HSE06+D3 predicts that Sc2Te2S [R-3m] has a density ρ of 4.789 g cm⁻³, a ⟨d$_{NN}$⟩ of 2.781 Å, a cell parameter a of 3.917 Å, a lattice constant c of 29.54 Å and a Sc-site bond length averaged over the 6 nearest neighbours of 2.785 Å. r²SCAN predicts that Ir$_2$AgCuAl$_6$ [P3m1] has a density ρ of 7.560 g cm⁻³, a ⟨d$_{NN}$⟩ of 2.499 Å, a cell parameter a of 4.176 Å, a lattice constant c of 10.44 Å and an Ir-site bond length averaged over the 11 nearest neighbours of 2.671 Å. PBEsol gives rhombohedral ordered Sn0.5Ge0.5S0.25Se0.25Te0.5 [R3m] a density ρ of 6.105 g cm⁻³, a ⟨d$_{NN}$⟩ of 2.857 Å, a cell parameter a of 4.149 Å, a lattice constant c of 41.00 Å and a Ge-site bond length averaged over the 6 nearest neighbours of 2.884 Å. HSE06 gives NaLuTe$_2$ [P6$_3$/mmc] a density ρ of 5.988 g cm⁻³, a ⟨d$_{NN}$⟩ of 3.102 Å, a cell parameter a of 4.335 Å, a lattice constant c of 15.45 Å and a Na-site bond length averaged over the 6 nearest neighbours of 3.290 Å.